1. Be₂PtRu [P4/mmm, #123], at 2 gigapascals: PW91 N(E) within ~0.2 eV of E_F 0.587 states/eV per atom
2. AgIn [C2/m, #12], (001) in-plane biaxial strain of -2.4%: r²SCAN N(E) within ~0.2 eV of E_F 0.288 states/eV per atom, average Fermi velocity 12.86 10⁵ m/s, strain energy per atom 9.083 meV atom⁻¹, mean in-plane stress σ_∥ (positive = tensile) -3.017 GPa
3. Si₄TiV [Amm2, #38]: DFT-LDA N(E) within ~0.2 eV of E_F 0.497 states/eV per atom
4. Al₂AsGa₂N₃ [P3m1, #156], -2% uniaxial strain parallel to [112̄0]: PBE+D4 N(E) within ~0.2 eV of E_F 0.205 states/eV per atom, strain energy per atom 2.657 meV atom⁻¹, uniaxial stress σ (positive in tension) -3.075 GPa
5. MoV₂WZr₂ [C2/m, #12]: DFT-LDA N(E) within ~0.2 eV of E_F 1.143 states/eV per atom
6. CoH₃Pb [Cmcm, #63], at 4 gigapascals: rVV10 N(E) within ~0.2 eV of E_F 0.421 states/eV per atom
7. Hg₃SeTe₂ [P3̄m1, #164], at the lattice parameters of Pb₃SeTe₂: DFT-LDA (remark: doubtful) N(E) within ~0.2 eV of E_F 0.665 states/eV per atom
8. CGeOSr [P3m1, #156]: r²SCAN N(E) within ~0.2 eV of E_F 0.934 states/eV per atom, average Fermi velocity 2.022 10⁵ m/s
9. Ta3Mo3N4 [P4mm]: revPBE N(E) within ~0.2 eV of E_F 0.307 states/eV per atom
10. TiFeSb [F-43m]: GGA-PBEsol N(E) within ~0.2 eV of E_F 1.165 states/eV per atom, average Fermi velocity 1.872 10⁵ m/s, spin polarisation in the vicinity of the Fermi level -64.37 %, max. atomic spin moment m_s 0.970 μB, unscreened plasma energy averaged over polarisation directions 2.802 eV, directionally averaged resistivity–mean free path product 13.13 10⁻¹⁶ Ω m²
11. niobium phosphide (NbP) [Pnma, #62]: DFT-LDA N(E) within ~0.2 eV of E_F 0.381 states/eV per atom
12. CNNbTi [P3m1, #156]: DFT-LDA N(E) within ~0.2 eV of E_F 0.455 states/eV per atom, average Fermi velocity 3.248 10⁵ m/s
13. Al₂Ba [Fd3̄m, #227]: r²SCAN N(E) within ~0.2 eV of E_F 0.518 states/eV per atom, Hill shear modulus 32.65 GPa, polycrystalline Young's modulus (Hill) 78.45 GPa, elastic tensor component C11 86.42 GPa, elastic tensor component C12 22.45 GPa, elastic tensor component C44 33.11 GPa
14. NiRu₂ [P4/nmm, #129], (100) in-plane biaxial strain of +1%: r²SCAN N(E) within ~0.2 eV of E_F 1.259 states/eV per atom, strain energy per atom 4.206 meV atom⁻¹, mean in-plane stress σ_∥ (positive = tensile) 5.468 GPa
15. B2 NiMn [Pm-3m]: WC N(E) within ~0.2 eV of E_F 0.778 states/eV per atom, average Fermi velocity 3.451 10⁵ m/s, spin polarisation in the vicinity of the Fermi level -64.00 %, max. atomic spin moment m_s 3.377 μB
16. CoGdNi₄ [Cmmm, #65], +1.5% uniaxial strain parallel to [100]: r²SCAN+rVV10 N(E) within ~0.2 eV of E_F 0.715 states/eV per atom, spin polarisation in the vicinity of the Fermi level -55.61 %, max. atomic spin moment m_s 6.714 μB